Calculated properties

r²SCAN gives ZnHf2Zr3Ta2O16 (P21) a net magnetic moment μ of 0.00 μ_B/atom.

r²SCAN gives Y4ZrIr2 (C2/c, no. 15) a net magnetic moment μ of 0.00 μ_B/atom.

r²SCAN+rVV10 gives Na2ScIn3Te6 (R-3m, no. 166) a net magnetic moment μ of 0.00 μ_B/atom.

r²SCAN+rVV10 gives CaAs2O6 (P-31m) a net magnetic moment μ of 0.00 μ_B/atom.

r²SCAN predicts that Ta4Ge4As3Se (P4mm) has a net magnetic moment μ of 0.00 μ_B/atom.

r²SCAN gives ordered In0.5Ga0.5P (Pna21, no. 33) a net magnetic moment μ of 0.00 μ_B/atom.

r²SCAN predicts that Mg4Ti2Ta3N9 (C2/m) has a net magnetic moment μ of 0.00 μ_B/atom.

r²SCAN predicts that Ga3SiO6 (R-3, no. 148) has a net magnetic moment μ of 0.00 μ_B/atom.